Computed values

Compound & Symmetry & System & Method & Result \\
\hline
yttrium selenide (YSe3) & C2, No. 5 & - & r2SCAN+rVV10 & effective mass of electrons 0.69 m_0 \\
potassium americium sulfide (KAmS2) & R-3m, No. 166 & - & r2SCAN+rVV10 & shortest Am–S bond length 2.80 Å; shortest K–S bond length 3.20 Å \\
Sc-Cr-Rh-Ga compound ScCrRh4Ga2 & P4/mmm, No. 123 & - & DFT (r2SCAN) & elastic stiffness constant C11 319 GPa; elastic stiffness constant C12 104 GPa; elastic stiffness constant C13 155 GPa; elastic stiffness constant C33 269 GPa; elastic stiffness constant C44 102 GPa; elastic stiffness constant C66 61.3 GPa \\
gadolinium ruthenium silicide (GdRuSi) & P4/nmm, No. 129 & 99Ru nuclear gamma resonance (NGR) spectrum & DFT (r2SCAN) & δ(Ru) relative to metallic Ru -0.25 mm/s; Ru Mössbauer quadrupole coupling constant e²qQ 0.59 mm/s; principal EFG component V_zz at the Ru site 7.62 ×10²¹ V/m²; electric field gradient asymmetry η at the ruthenium nucleus 0.00 \\
Po2 Sr1 Tl2 & R-3m, No. 166 & - & r2SCAN+rVV10 & effective mass of holes in the a–b plane 0.28 m_0; hole effective mass along [001] 0.59 m_0 \\
Na3Ca2TaS6 & C2/m & - & r2SCAN shifted to the HSE06 gap & 589 nm index of refraction with vibration direction nearly normal to (001) 2.56; n_b(589 nm) 2.67; RI at 589 nm (vibration direction 8° from a) 2.69 \\
Ca-Ni-Ga compound Ca2Ni9Ga & Cmmm, No. 65 & - & DFT (r2SCAN) & size of the Ga NMR quadrupolar coupling C_Q 38.2 MHz; highest ν_NQR(Ga) 20.8 MHz \\
magnesium protactinium fluoride (MgPaF6) & I4/m, No. 87 & - & DFT (r2SCAN) & cell volume per atom 17.9 Å3/atom \\